{"formula": "rhombohedral AgBi₂PdO₆", "sg": "R3", "xc": "r2SCAN meta-GGA", "total spin magnetic moment with spin-orbit coupling [μB per formula unit]": 0.94}
{"formula": "monoclinic Ta₄WSe₁₀", "sg": "Cm", "xc": "r2SCAN+rVV10", "total spin magnetic moment with spin-orbit coupling [μB per formula unit]": 1.66}
{"formula": "Cr4RhIr7", "sg": "P-1", "xc": "r2SCAN meta-GGA", "total spin magnetic moment with spin-orbit coupling [μB per formula unit]": 0.83}
{"formula": "monoclinic PtV₅Te₁₂", "sg": "Cm", "xc": "r2SCAN+rVV10", "total spin magnetic moment with spin-orbit coupling [μB per formula unit]": 7.45}
{"formula": "orthorhombic La₄IrSi₃", "sg": "Pmm2", "xc": "r2SCAN meta-GGA", "total spin magnetic moment with spin-orbit coupling [μB per formula unit]": 1.06}
{"formula": "AcVOSe2", "sg": "C2/m", "xc": "r2SCAN meta-GGA", "total spin magnetic moment with spin-orbit coupling [μB per formula unit]": 2.01}
{"formula": "orthorhombic Ba₆Ir₅O₁₆", "sg": "Cmce", "xc": "r2SCAN meta-GGA", "total spin magnetic moment with spin-orbit coupling [μB per formula unit]": 0.26}
{"formula": "Rb4Np3O10", "sg": "I4/mmm", "xc": "r2SCAN+U", "total spin magnetic moment with spin-orbit coupling [μB per formula unit]": 4.72}